Simulation summary

| compound | space group | method | calculated band gap indirectness (E_dir − E_g) from the optimally tuned hybrid [eV] |
|---|---|---|---|
| Tl2BaS2 (thallium barium sulfide) | #166 | an optimally tuned hybrid (PBE-based, with a spin-orbit correction) | 0.00 |
| TlCuPdSe5 (thallium copper palladium selenide) | #11 | an optimally tuned hybrid (PBE-based, with a spin-orbit correction) | 0.14 |